Calculated properties

reduced-density amorphous InGaZnO₄ (ρ = 5.24 g cm⁻³), O atom (bonded to 1 In and 2 Zn; 3.18 Å from the defect) at an O vacancy holding two H (charge 0; as two H on metals; the missing O was bonded to 2 In and 2 Zn; nearest metals Zn at 2.1 Å, In at 2.2 Å, Zn at 2.6 Å, In at 3.2 Å and Ga at 3.4 Å); LAK on r2SCAN geometries (remark: such values missed their lab check; a learned potential made the glass; includes a lasting rearrangement of the glass); quadrupole coupling C_Q of ¹⁷O: 4.16 MHz
amorphous oxide with a metal composition of In:Ga:Zn = 2:2:1, O atom (bonded to 1 In and 2 Ga at 1.85 to 2.27 Å), defect-free, quenched sample 5; r2SCAN with semicore states (remark: such values missed their lab check; a learned potential made the glass); quadrupole coupling C_Q of ¹⁷O: 5.37 MHz
amorphous oxide with a metal composition of In:Ga:Zn = 1:1:4, O atom (bonded to 2 In and 2 Zn at 2.03 to 2.18 Å), defect-free, quenched sample 2; LAK on r2SCAN geometries (remark: such values missed their lab check; a learned potential made the glass); quadrupole coupling C_Q of ¹⁷O: -2.07 MHz
amorphous In-Ga-Zn oxide (In:Ga:Zn = 3:1:2), O atom (bonded to 1 In and 2 Zn at 1.93 to 2.05 Å), defect-free, quenched sample 6; r2SCAN with semicore states (remark: such values missed their lab check; a learned potential made the glass); quadrupole coupling C_Q of ¹⁷O: 2.94 MHz
amorphous oxide with a metal composition of In:Ga:Zn = 2:1:1, O atom (bonded to 1 In and 3 Zn; 3.90 Å from the defect) at an O vacancy (charge +2; the missing O was bonded to 1 In, 1 Ga and 2 Zn; nearest metals Zn at 1.9 Å, Ga at 2.0 Å, In at 2.0 Å, Zn at 2.7 Å and Zn at 3.7 Å); HSE06 on r2SCAN geometries (remark: such values missed their lab check; a learned potential made the glass; includes a lasting rearrangement of the glass); quadrupole coupling C_Q of ¹⁷O: -2.08 MHz
amorphous oxide with a metal composition of In:Ga:Zn = 5:1:3, O atom (bonded to 3 In and 1 Zn at 1.93 to 2.21 Å), defect-free, quenched sample 1; LAK on r2SCAN geometries (remark: such values missed their lab check; a learned potential made the glass); quadrupole coupling C_Q of ¹⁷O: 2.82 MHz